Computed values

* interstitial fluorine in amorphous indium gallium zinc oxide (In:Ga:Zn = 5:1:3), mean over sites: HISS + transition-state theory with r²SCAN prefactors (remark: a learned potential made the glass; not checked against measurements; a lower hop is often missed; one hop doesn't show how mobile it is) log10 k_hop for F relocating by its lowest-barrier hop, k in s⁻¹, q = -1, 100 °C -1.3, log10 k_hop for F relocating by its lowest-barrier hop, k in s⁻¹, q = -1, 250 °C 2.8, log10 k_hop for F relocating by its lowest-barrier hop, k in s⁻¹, q = -1, 400 °C 5.1
* Si-Si bond-breaking attack of HF2⁻(aq) on the Si(SiH3)(OH)2-SiH3 cluster model of silicon, 4 further explicit waters, etchant at 1 mol/L, associative path: ωB97M-V/SMD//B3LYP-D4 (remark: this method missed its lab check) free energy of the pre-reaction complex with respect to the isolated reactants at 25 °C 11.8 kJ/mol, ΔG_TS1 referenced to the separate reactants (Si–F bond making and H transfer, T = 25 °C) 39.8 kJ/mol, ΔG(INT1, adduct) at 25 °C relative to separated reactants 25.4 kJ/mol, Gibbs energy ΔG at 25 °C of transition state 2 (2 hydrogen transfers) referenced to infinitely separated reactants 41.5 kJ/mol, free energy of intermediate 2 (an adduct) with respect to the isolated reactants at 25 °C 33.9 kJ/mol, TS3 Gibbs energy relative to the reactant asymptote, Si-Si bond rupture, 25 °C 48.1 kJ/mol
* polar o-phase (Pca21) ZrO2 (010) film with 6 layers of metal ions and vacuum on both sides, polar axis c, 2×1 cell, bare, doped with 1 Ge for Zr per 54 Å² cell, dopants in the second cation layer: one-shot HSE06 on r²SCAN+rVV10 orbitals and geometries (remark: not checked against measurements; the k-mesh can miss a band edge) ionisation potential of the dopant-side surface 8.49 eV, VBM depth below the far-side vacuum level 8.77 eV, electron affinity E_ea of the film face nearer the dopant atoms 3.38 eV, far-side electron affinity 3.66 eV, computed bandgap (counting any surface states) 5.1 eV
* W/o-Hf0.5Zr0.5O2/W stack in short circuit ((001)-oriented Pca2_1 film, (110)-oriented metal), 8 cation planes thick, ordered alloy, bcc W strained to fit the film, abrupt single-domain model, polarization counted from cubic fluorite, with Ti in place of all the outermost cations at its top interface: TASK on r²SCAN+rVV10 geometries (remark: not checked against measurements; such voltages were far off in lab checks, mostly with the wrong sign) (φ_n^top − φ_n^bottom)/e at zero displacement field 0.20 V
* amorphous In2O3, O atom (bonded to 3 In at 2.05 to 2.08 Å), defect-free, quenched sample 7: HSE06 on r²SCAN geometries (remark: such values missed their lab check; a learned potential made the glass) ¹⁷O quadrupole coupling C_Q (eQV_zz/h) 6.15 MHz
* Ta(CH3)3Cl2 adsorbed on Si-terminated TaSi2(10-12) precovered with 3.9 N(CH3)2 per nm², 1.53 nm² cell: r²SCAN+rVV10//rev-vdW-DF2 (remark: a rough estimate, and no saddle; the path's top lies elsewhere) penetration barrier through the adlayer, relative to the gas-phase molecule 1.91 eV
* O interstitial near the m-HfO2(001)/a-SiO2 interface, 5.5 Å into the amorphous SiO2 from interface 1, bonded to 1 O at charge +2, bonded to 2 Si at charge -2: DFT (r2SCAN) (remark: one site in one model; a metastable level in HSE06; includes a wider rearrangement of the stack; the defect moves or rebonds away from this site; its depth differs with its charge; the same calculation in HSE06 missed its lab check) trap level E_t(+2/+1) above E_V of monoclinic HfO2 1.60 eV, trap level E_t(0/-1) above E_V of monoclinic HfO2 2.34 eV
* wurtzite AlN (P63mc), Cr on Al's site, charge -2, spin 5/2, about C3v symmetry, nucleus: Al with 4 N at 1.81 to 1.92 Å, 3.09 Å from the atom with the most spin, mean of 6 alike: hybrid DFT (HSE06) (remark: the isotropic part lacks core polarization) ²⁷Al Fermi contact coupling A_iso 1.87 MHz, ²⁷Al anisotropic hyperfine constant b (A∥ = a + 2b) 0.57 MHz
* N on Si's site near the interface of SiO2 on Si(001) (model 2), 0.8 Å into the amorphous SiO2 from interface 1: HISS (remark: one site in one model; shallow levels aren't counted; includes a wider rearrangement of the stack; its rebonding leaves an atom further out short of a bond; its depth differs with its charge) charge state of lowest formation energy with E_F at the silicon valence band edge 1 e, thermodynamically stable charge state for E_F at the Si CBM -1 e
* gas-phase formation of Al(NH2)3 and HF from Al(NH2)2F and NH3 by protonolysis: ωB97X-D3(BJ) Al–F bond distance (reacting bond, first reactant) 1.66 angstrom, Al-F Mayer BO (reacting bond, reactant 1) 1.07, atomic charge of Al in the first reactant from Hirshfeld population analysis 0.67 e, bond distance d(H–N) (reactant 2, reacting bond) 1.01 angstrom, MBO of the reacting H–N bond in reactant 2 1.00
* hydroxylated (101) face of α-cristobalite SiO2 with 4.9 OH nm⁻² present as single silanols, band of the O-H stretch of weakly hydrogen-bonded OH bonded to Si (the lower in wavenumber of 2 such; 3 modes per cell) at the reacting site before the step O-SiMe3* + AlCl3 → O-AlCl2* + SiMe3Cl (earlier: SiMe3(NMe2) binds at O-H and loses NMe2 as HNMe2), 1.6 nm² cell: rev-vdW-DF2 (remark: such values missed their lab check in r2SCAN+rVV10) ω_harm (intensity-weighted mean) 3535 cm^-1
* wet-etch step in which HF in water breaks the Al-Sb bond of the AlSb cluster model AlCl2(H2O)-SbH2, 3 further explicit waters, etchant at 1 mol/L, a path on which the metal first binds the new group: r²SCAN-D4/SMD//B3LYP-D4 (remark: this method missed its lab check; includes the metal's uptake of water; the metal may hold too few waters) free energy of the pre-reaction complex with respect to the isolated reactants at 25 °C -3.9 kJ/mol, ΔG_TS1 referenced to the separate reactants (Al–F bond making and H transfer, T = 25 °C) 18.0 kJ/mol, Gibbs energy with respect to the infinitely separated reactants of the intermediate with the bond intact and a new group other than water coordinated to the metal at 25 °C -32.4 kJ/mol, ΔG‡ of TS2 (Al–Sb scission with 2 H transfers, 25 °C) measured from the separated reactants 6.0 kJ/mol, product-complex free energy at 25 °C, referenced to the free reactants -110.6 kJ/mol
* reaction Mo2N(s) + MoCl4(g) → 2 MoCl2(s) + MoN(s): rev-vdW-DF2 (remark: this method missed its lab check, putting depositions too far uphill) reaction energy (electronic) -2.56 eV, reaction free energy at 200 °C with each gas at 1 bar -1.28 eV, reaction free energy at 300 °C with each gas at 1 bar -1.04 eV, reaction free energy at 400 °C with each gas at 1 bar -0.79 eV
* the reaction RuF* → Ru* + F* on Ru/Si-terminated CsCl-type RuSi(110) precovered with 4.1 F per nm², 0.97 nm² cell: harmonic transition-state theory on r²SCAN+rVV10//rev-vdW-DF2 (remark: the same calculation in rev-vdW-DF2 missed its lab check on clean surfaces' barriers; the surface itself rearranges) log₁₀ of the forward rate constant k_f (s⁻¹) at 200 °C 1.5, log₁₀ of the forward rate constant k_f (s⁻¹) at 300 °C 3.4, log₁₀ of the forward rate constant k_f (s⁻¹) at 400 °C 4.7, base-10 logarithm of the per-site reverse rate constant in s⁻¹ at 300 °C and unit coverages 7.1
* free-standing 4-cation-layer (0001) slab of hexagonal P-3m1 La2O3, indexed on a 3.9 × 3.9 × 6.1 Å cell, 2×2 cell, with 3 HCl taken up on each face per 53 Å² cell: r²SCAN+rVV10 (remark: not checked against measurements; the film left that phase as it relaxed, and what it became depends on the search; the phase may yet survive in DFT) surface excess energy per unit area relative to the parent crystal and gaseous HCl at 0 K, averaged over both sides -1.149 J m-2, energy relative to bulk h-phase (P-3m1) and molecular HCl at 0 K -478.8 meV per cation, reaction energy per HCl taken up by the bare film (negative if exothermic) -2.359 eV
* cubic Sc2O3, substitutional nitrogen on the oxygen site next to substitutional magnesium on the scandium site, charge 0, on the Sc site with 6 O at 2.08 to 2.16 Å, atom: N with 1 O at 1.56 Å and 3 Sc at 2.04 to 2.24 Å, part of the defect: HSE06 ΔSCF on r²SCAN geometries (remark: such values missed their lab check) ΔE_B(N 1s) relative to N_O (q = -1) 2.98 eV
* the gas-phase ligand exchange GeH4 + Al(C2H5)3 → GeH3CH2CH3 + AlH(C2H5)2: r²SCAN-D4//ωB97X-D3(BJ) (remark: not checked against measurements) enthalpy of activation at 298 K (singlet pathway, from separated reactants) 90.6 kJ/mol
* a-InGaZnO (In:Ga:Zn = 2:1:2), O atom (bonded to 3 In and 1 Ga; 2.49 Å from the defect) at an O vacancy (charge 0; the missing O was bonded to 2 In and 1 Ga; nearest metals In at 1.5 Å, In at 2.0 Å, Ga at 2.1 Å, Ga at 3.2 Å and Zn at 3.4 Å): DFT (r2SCAN) (remark: such values missed their lab check; a learned potential made the glass) ¹⁷O quadrupole coupling C_Q (eQV_zz/h) -2.61 MHz, EFG asymmetry parameter η 0.49
* transition state for gas-phase ligand exchange between NbBr5 and SiH2I2 to give NbBr4I and SiH2BrI, singlet path: ωB97X-D3(BJ) Si···Br separation in the nascent bond 2.45 angstrom, Mayer bond order of the forming Si-Br bond 0.72
* reaction in water of the HF2⁻ anion with the silicon nitride model compound Si(OH)3-NHSiH3 to break the Si–N bond, no further explicit waters, etchant at 1 mol/L, associative path: DLPNO-CCSD(T)/CBS//B3LYP-D4 plus ωB97M-V/SMD solvation (remark: this method missed its lab check; with so few waters the separated reactants lie too high, so the etchant seems too reactive) product-complex free energy at 25 °C, referenced to the free reactants -52.3 kJ/mol
* first intermediate in the aqueous cleavage of the Ge-Ge bond of Ge(OGeH3)2(GeH3)-GeH3 (a cluster model of germanium under its native oxide) by F⁻, 3 further explicit waters, etchant at 1 mol/L, direct path with no adduct; at this point: with the bond broken and a new group on the center: ωB97M-V/SMD//B3LYP-D4 partial charge on the central Ge from IAO population analysis 1.36 e, net atomic charge of the leaving Ge from IAO population analysis -0.40 e, Wiberg bond index (WBI) for the new Ge-F bond 0.58
* the reaction cyclo[C(CH3)(SiI2)CHCHCHCH]* → cyclo[C(CH3)(SiI)CHCHCHCH]* + I* on Sc/Si-terminated ScSi(010) (axes c < a < b): optB88-vdW//rev-vdW-DF2 (remark: the same calculation in rev-vdW-DF2 missed its lab check; a pose with a barely broken bond is lower; further bonds break past the saddle) E_a from the adsorbed reactant 0.15 eV
* the gas-phase dissociation MgCp(iPr)⁺ → Mg(iPr)⁺ + Cp: ωB97M-V//ωB97X-D3(BJ) (remark: not checked against measurements) dissociation energy at 0 K 2.58 eV
* pristine rutile TiO2(110), ligand transfer O* + COCl2 → O-COCl* + Cl*, which hands Cl to a top Ti atom (originally bonded to 5 O), 1.15 nm² cell: RPBE//r²SCAN+rVV10 (remark: not checked against measurements; sensitive to the slab's thickness) barrier height measured from the adsorbed state 0.88 eV, ΔE_TS (relative to the separated reactants) 1.02 eV, E_a,rev 1.91 eV, overall barrier (largest rise from any state to a later one) 1.02 eV